Computed values

| Formula | Symmetry | System | Theory | Remark | Migration barrier for diffusion along [001] (without zero-point energy) [eV] | Migration barrier for diffusion along [001] (with zero-point energy from r2SCAN) [eV] |
|---|---|---|---|---|---|---|
| NbSi2 | P6222 | H migration by the interstitial mechanism | r²SCAN+rVV10 on rescaled r²SCAN geometries | not checked against measurements | 0.45 | 0.44 |